When a neutral C vacancy in Hf2InC MAX phase (space group P63/mmc) (32-atom cell, from the pure elements) is calculated with DFT (r2SCAN), the defect formation enthalpy ΔHf is 3.9 eV.

When a substitutional antimony impurity at the tellurium site in Hf3SSe4Te (space group P3m1, no. 156) (1 in every 4 substituted) is calculated with vdW-DF-cx (remark: doubtful: it includes the strain energy of another functional's geometry), the ΔE_sub is 1.3 eV.

When the orthorhombic PtSi(100) surface (space group Pnma, no. 62) (13.9-Å-thick slab) is calculated with revPBE, the vacuum work function is 4.9 eV. In experiments on PtSi (Pnma), the work function is 5.4 eV (approximate mid-value of reported values).

When a free-standing 2D crystal of Mg2SiSe6S (space group R3, no. 146) (2-layer) is calculated with PBE+D3(BJ), the cleavage energy Ecl is 0.4 J m-2.

We ran rev-vdW-DF2 on the Nb2As3P(010) surface (space group Cm, no. 8) (8.3-Å-thick slab) (remark: doubtful: it includes the strain energy of another functional's geometry) and found that its surface energy per unit area is 1.9 J m-2.

We ran DFT (PBEsol) on CsKTeCl6 (space group F-43m) and found that its hole effective mass mh* harmonically averaged over directions is 2.411 m₀.

When the Hg2ZnSeTe2(100) surface (space group Imm2, no. 44) (4.4-Å-thick slab) is calculated with DFT-LDA, the EA is 3.8 eV.

When the (10-10) surface of wurtzite AlAs (space group P63mc) (3.5 Å film) is calculated with rev-vdW-DF2 (remark: doubtful: it includes the strain energy of another functional's geometry), the surface energy per unit area is 0.7 J m-2.

When the (11-20) surface of WSiC2 (space group R3m) (6.2 Å film) is calculated with DFT (PBEsol), the average distance from each atom to its closest neighbor is 1.876 angstrom, the slab thickness between the outermost nuclei is 4.877 angstrom and the closest atom–atom distance is 1.799 angstrom.

We ran DFT (PBE) on chlorargyrite (AgCl) and found that its lattice parameter a is 5.606 angstrom. In the lab, AgCl (Fm-3m) shows a = 5.558 Å (rock salt).

When the rock salt CdO(110) surface (5.1-Å-thick slab) is calculated with DFT-LDA, the surface energy per unit area is 1.9 J m-2. In the lab, CdO (Fm-3m) shows a mean surface energy of 0.5 J/m² (rough surface enthalpy from heat of dissolution of powder, heat of solution calorimetry).

When GeBi2Te4 (space group R-3m, no. 166) is calculated with rVV10, the calculated maximum bandgap in the neighbourhood of the Fermi energy is 0.500 eV and the calculated E_LUMO − E_HOMO is 0.500 eV. In the lab, it shows a band gap of 0.2 eV (0 K).

When a free-standing 2D crystal of MgIn2Se4 (space group R-3m, no. 166) (layer number N = 1) is calculated with vdW-DF-cx, the calculated direct band gap is 0.801 eV.

When Fe4Sb3AsS4 (space group P1, no. 1) is calculated with DFT (PBEsol), the calculated bandgap is 0.5 eV.

We ran DFT (PBE) on BCT-ZnO and found that its calculated direct band gap is 0.737 eV. When ZnO (P63mc) is measured, the band gap is 3.2 eV (bulk).

When MgZn5O6 (space group P31m, no. 157) is calculated with DFT (PBE), the C13 is 91.64 GPa, the C33 is 190.8 GPa, the C44 is 38.17 GPa, the Poisson's ratio from the Hill-averaged bulk and shear moduli is 0.352, the longitudinal sound velocity vl (polycrystalline) is 6.039 km/s and the polycrystalline shear wave velocity is 2.888 km/s.